Within r²SCAN, Sc₃ZnN₂ [P6₃/mmc] is found to have a G of 63 GPa and an E of 162 GPa.
Within r²SCAN, V₅B₆ [Cmmm] is found to have an average surface energy of the equilibrium crystal shape of 3.416 J/m^2, a Wulff shape flatness of 1.03, an elongation of the Wulff shape of 1.08, a particle sphericity from the Wulff construction of 0.92 and an energy of formation of a 5 nm nanocrystal of -0.650 eV atom⁻¹.
a Ti₈Al₇CuN₁₆(103̄) slab [P1̄] was studied in r²SCAN, where its electron work function equals 2.89 eV.
Rh₂Ca₅ [C2/c] was studied in r²SCAN, where its bulk modulus B equals 37 GPa.
Within HSE, MgRb₄F₆ [R3̄c] is found to have a calculated minimum direct band gap of 7.85 eV.
SnNiLiO₄ [Imma] was studied in r2SCANh (remark: the magnetic order is undecided), where its largest atomic magnetic moment equals 0.92 μB, its net magnetization equals 0.15 T and its energetic preference for ferromagnetism over the lowest-lying alternative ordering equals 1 meV per magnetic atom.
Within r²SCAN, Al3BC [P63cm] is found to have a ρ_calc of 2.87 g/cm3, an energy above the convex hull of competing phases of -81 meV atom⁻¹ and a crystal binding energy relative to isolated atoms of 5.12 eV atom⁻¹.
an Al₂Ca₂BaSi₂(001) slab [Immm] was studied in RPBE, where its ΔE_H (RPBE) equals 0.10 eV.
Within r2SCAN, from the Fermi surface, MgCu7Al5 [Imm2] is found to have a ⟨ħω_p⟩ of 4.08 eV.
a HfSr₂S₄(021) slab [Pbam] was studied in r²SCAN, where its specific surface energy equals 0.52 J/m^2.
NiCs₂O₂ [I4/mmm] was studied in r2SCAN+U, where its elongation of the Wulff shape equals 1.002, its Wulff shape flatness equals 1, its area fraction of the dominant facet family in the Wulff shape equals 62 %, its average surface energy of the equilibrium crystal shape equals 0.17 J/m^2 and its energy of formation of a 5 nm nanocrystal equals -1.215 eV atom⁻¹.
In₇TlAg₅ [Imm2] was studied in r²SCAN, where its bulk modulus B equals 60 GPa.